Computed values

## Co35Ta65 in the amorphous state, quenched from the melt, FM start, no thermal vibrations
r2SCAN + Kubo-Greenwood on PBEsol geometries results
remark: the same calculation in PBEsol missed its lab check on glasses; this functional tends to overestimate metals' moments; a learned potential made the glass
spin-resolved residual resistivity, spin parallel to the initial moments: 290 μΩ·cm
ρ0 of the antiparallel-spin channel alone, relative to the starting moments: 310 μΩ·cm

## amorphous Ni5Al3, melt-quenched, begun with parallel moments, atoms at rest
PBEsol + Kubo-Greenwood results
remark: this method missed its lab check on glasses; a learned potential made the glass
spin-resolved residual resistivity, spin parallel to the initial moments: 170 μΩ·cm
ρ0 of the antiparallel-spin channel alone, relative to the starting moments: 170 μΩ·cm

## CoSi (cobalt monosilicide) [P213, no. 198], randomly distributed O interstitials, 12.0 for every 100 sites of the host lattice, starting from ferromagnetic order, stationary atoms, mean over transport directions
LDA + Kubo-Greenwood on PBEsol geometries results
remark: not checked against measurements; unreliable and perhaps mostly an artifact, as the method gives even the perfect crystal a sizable resistivity; the host has few or slow carriers, so it may be off severalfold; functionals differ widely on it; a cell changed shape, which a film might not allow; not fully relaxed
spin-up residual resistivity (spin parallel to the initial moments): 650 μΩ·cm
residual resistivity ρ_↓ of the spin channel antiparallel to the initial magnetic moments: 670 μΩ·cm

## Ru [P63/mmc], randomly placed Co atoms on Ru sites, 12.0 per 100 lattice sites, begun with parallel moments, atoms at rest, averaged over directions
PBEsol + Kubo-Greenwood results
remark: functionals differ widely on it
spin-up residual resistivity (spin parallel to the initial moments): 25 μΩ·cm
residual resistivity ρ_↓ of the spin channel antiparallel to the initial magnetic moments: 18 μΩ·cm

## RuAl (ruthenium aluminide) [Pm-3m, no. 221], antisite mixing between the sublattices, chemical long-range order 0.91 (1 ordered, 0 random), started with aligned moments, static atoms, averaged over all directions
PBEsol + Kubo-Greenwood results
remark: not checked against measurements
spin-up residual resistivity (spin parallel to the initial moments): 88 μΩ·cm
residual resistivity ρ_↓ of the spin channel antiparallel to the initial magnetic moments: 88 μΩ·cm

## VSi2 (vanadium disilicide) [P6222, no. 180], randomly distributed O interstitials, 12.2 for every 100 sites of the host lattice, starting from ferromagnetic order, stationary atoms, mean over transport directions
r2SCAN + Kubo-Greenwood on PBEsol geometries results
remark: not checked against measurements; the true value may be far higher, owing to localization; the host has few or slow carriers, so it may be off severalfold; some moments ended antiparallel, which may not be the lowest order; the interstitials may not be on their most stable site; another site could change it twofold or more; this functional tends to overestimate metals' moments
spin-up residual resistivity (spin parallel to the initial moments): 920 μΩ·cm
residual resistivity ρ_↓ of the spin channel antiparallel to the initial magnetic moments: 660 μΩ·cm